Al₄In₂AsPSb₄ in Cm, no. 8 was studied in LAK (remark: doubtful: the gap is so narrow that the bands may be inverted), where its hole conductivity effective mass (directional harmonic mean) equals 0.181 m₀.
Within r2SCAN meta-GGA, VNb₂Si₂ in P4/mbm, no. 127 is found to have a density of states within about 0.2 eV of the Fermi energy of 0.673 states/eV per atom.
Au₂Ti in I4/mmm, no. 139 was studied in DFT (PBEsol) (remark: without LO-TO splitting), where its maximum zone-center phonon frequency (no LO-TO splitting) equals 228 cm-1.
Within MACE-MPA-0 (machine-learned potential), Nb₃As in Pm-3n, no. 223 (remark: without LO-TO splitting) is found to have a maximum zone-center phonon frequency (no LO-TO splitting) of 224 cm-1.